orthorhombic Pd$_{3}$S (Cmcm); PBEsol; calculated band gap 0.0 eV
PbZrO3 (Imma), (101) surface; r2SCAN; surface energy 0.8 J/m²
tetragonal InO (I4/mmm); r²SCAN+rVV10; formation energy -1.6 eV per atom
hexagonal Ba$_{3}$ScTe$_{5}$ (P6$_{3}$/mcm); r²SCAN+rVV10; formation energy -1.8 eV per atom
Cs₂TeSeS (021) (Cc); r²SCAN+rVV10; surface energy 0.3 J/m²
trigonal Hf$_{5}$N$_{4}$ (P$\bar{3}$m1); r²SCAN+D4; density 13.68 g/cm³; energy above competing phases 21 meV/atom; states at Fermi level 0.32 per eV per atom
orthorhombic PtSi$_{2}$ (Pnnm); r2SCAN; root-mean-square Fermi velocity 5.35 10⁵ m/s; plasma frequency along a 3.45 eV; plasma frequency along b 4.91 eV; plasma frequency along c 3.32 eV
Y3CNS (P3m1); HSE06; calculated band gap 0.6 eV
cubic Ti$_{4}$Fe$_{3}$Ga (Im$\bar{3}$m); a learned potential, Reuss's bound at 300 K, on a structure that the potential relaxed and DFT didn't; Reuss bulk modulus at 300 K by a learned potential 143.5 GPa
tetragonal Co$_{5}$GaB$_{2}$ (I4/mcm); r²SCAN, with independent particles; film's extinction coefficient k at 193 nm 1.75; film's refractive index n at 193 nm 2.08; thickness for an optical density of 3 at 193 nm 60 nm
orthorhombic IrPt$_{3}$Cu$_{4}$As (Amm2); r2SCAN; density 14.37 g/cm³; energy above competing phases 158 meV/atom; cohesive energy 4.81 eV/atom; states at Fermi level 0.49 per eV per atom
orthorhombic VCoGe (Pnma); r2SCAN; volume 13 Å³ per atom
monoclinic ordered Ra$_{2}$BaHf$_{2.5}$Ti$_{0.5}$O$_{9}$ (C2/m); r2SCAN (remark: without LO-TO splitting); highest zone-center phonon 774 cm⁻¹
monoclinic Tl$_{3}$Cu$_{5}$O$_{4}$ (P2$_{1}$/c); r²SCAN+U; calculated band gap 1.6 eV
2H-TaS2 (P63/mmc); Meep, on r²SCAN+rVV10; wire-grid extinction ratio at 365 nm 17.2 dB; wire-grid transmittance at 365 nm 73 %
AgBe₂AlO₄ (R-3m); HSE06; calculated least direct gap 4.02 eV
monoclinic ordered GeSe$_{0.5}$S$_{0.5}$ (P2$_{1}$/m), carriers: electrons; HSE06; electron mass in HSE06, in the lightest direction 0.23 mₑ; electron mass in HSE06, in the heaviest direction 0.67 mₑ; assured density-of-states mass of the electrons in HSE06 0.61 mₑ; complexity factor of the electrons in HSE06 6.1; assured complexity factor of the electrons in HSE06 3.1; least vertical distance from the electrons' band to the next, near its edge, in HSE06 0.02 eV
tetragonal MgBeS$_{2}$ (P4$_{1}$2$_{1}$2); r2SCAN; calculated band gap 4.5 eV
Fe3RhO6 (R3); r²SCAN+U; density 5.91 g/cm³; energy above competing phases 20 meV/atom
monoclinic HgH$_{2}$PO$_{4}$ (P2$_{1}$/c); r²SCAN+rVV10; formation energy -1.5 eV per atom
cubic LiMgPtCd (F$\bar{4}$3m); r²SCAN+rVV10; density 8.82 g/cm³; energy above competing phases 91 meV/atom; cohesive energy 3.19 eV/atom; states at Fermi level 0.29 per eV per atom
scheelite-type YAsO$_{4}$ (I4$_{1}$/a), (0 0 1)-oriented surface; r2SCAN; ionization energy 7.7 eV
Lu3InO6 (R-3), (12-32) surface; r2SCAN; surface energy 1.6 J/m²
rhombohedral Mg$_{3}$Hf$_{5}$N$_{8}$ (R$\bar{3}$m); r²SCAN, from the optical spectrum; plasma energy of the free electrons 4.85 eV
inverse perovskite Sc$_{3}$InN; r2SCAN; magnetic moment 0.0 μB per atom
rhombohedral In$_{6}$IrO$_{12}$ (R$\bar{3}$); Boltzmann equation in r²SCAN; share of the lattice thermal conductivity that is tunnelling between modes at 300 K by the Boltzmann equation in r2SCAN 13.60 %; mean width of the phonons, as a share of their frequency, at 300 K by the Boltzmann equation in r2SCAN 3.14 %
tetragonal LiYVWO$_{6}$ (P4$_{2}$/n); r²SCAN+U; formation energy -2.7 eV per atom
orthorhombic MgScGaS$_{4}$ (Pnma), spin-unpolarized; r2SCAN; formation energy -1.6 eV per atom
cubic AgIn (Pm$\bar{3}$m); G₀W₀@r²SCAN; lifetime of electrons at 2 eV by G0W0 14.1 fs; inelastic mean free path of electrons at 2 eV by G0W0 22.5 nm; inelastic mean free path of electrons at 5 eV by G0W0 4.7 nm; lifetime of holes at 2 eV by G0W0 12.6 fs; inelastic mean free path of holes at 2 eV by G0W0 15.6 nm
tetragonal CsCuGeTe$_{3}$ (P4cc), temperature: 300; Boltzmann equation in r²SCAN; mean width of the phonons, as a share of their frequency, in r2SCAN at 300 K 9.8 %
Li3Zn5Al3 (P3m1); r2SCAN; volume 15 Å³ per atom
tetragonal PbCdTe$_{2}$ (P$\bar{4}$2$_{1}$m); r²SCAN+rVV10; formation energy -0.4 eV per atom